We ran PBE on bismuth-I (at a pressure of 6 GPa) (remark: without LO-TO splitting) and found that its top zone-centre optical mode is 96 cm⁻¹. Measurements on Bi (rhombohedral, R-3m) at ambient pressure find a highest zone-centre phonon of 90 cm⁻¹ (single crystal, 300 K, Raman scattering).

When ordered HgSe₀.₄Te₀.₆ (space group C2, monoclinic) (+3% equibiaxial strain in (001), other strain components zero) is calculated with SevenNet-0 (machine-learned potential), the energy relative to the unstrained structure is 13.96 meV per atom and the direction-averaged in-plane stress σ_ip (positive for tension) is 2.034 GPa.

When RuNiGe (space group P6₃/mmc, hexagonal) is calculated with PBE, the electronic DOS in a window of about ±0.2 eV centered on the Fermi energy is 0.832 states/eV per atom.

When PdPtSi₂ (space group Pmn2₁, orthorhombic) ((001) biaxial strain, ε = +1%) is calculated with PET-OMAD-S (machine-learned potential), the average volume per atom is 15 Å3/atom.